Task: estimate the DD-r²SCANH result for vanadium substituting for Si in CdCuAgSiTe4 (I-4) (1 in every 5 substituted) (remark: doubtful).
Answer: computed widest gap near the Fermi level 0.873 eV

Q: What does DFT-r2SCAN give for Li2TaNbO6 (Pmm2)?
A: The computed widest gap near the Fermi level is 2.465 eV and the computed gap between filled and empty levels is 2.465 eV.